Simulation summary

1. SnTe (Pnma), (100) surface, ending in Sn over Te: r2SCAN+rVV10 E_surf 0.25 J/m^2
2. Br4 Cs2 Mn1 (Pnma, no. 62), (100) slab, outermost layer Cs, subsurface Br and Cs: r2SCAN+U+rVV10 E_surf 0.25 J/m^2
3. Cl5 Pa1 (C2/c, no. 15), (110) slab, outermost layer Cl, subsurface Cl and Cl: r2SCAN+rVV10 E_surf 0.09 J/m^2
4. Ga1 S5 Sr2 Y1 (Cmc21, no. 36), (010) slab, outermost layer S, subsurface S: r2SCAN meta-GGA E_surf 0.51 J/m^2